First-principles data

Calculations on the (100) surface plane of CaAg2Zn2 intermetallic (I4/mmm) (4.2-Å-thick slab) with LDA (remark: doubtful) yield a density of states within about 0.2 eV of the Fermi level of 0.457 states/eV per atom.

Calculations on the Y2CrMoCSi2 (010) surface (Cm) (5.6-Å-thick slab) with HSE06 (remark: doubtful: the run may have ended in a false, metastable or unconverged electronic or spin state) yield a density of states within about 0.2 eV of the Fermi level of 0.324 states/eV per atom, a spin polarisation near the Fermi level of -0.50 % and a largest spin moment on one atom of 3.018 μB.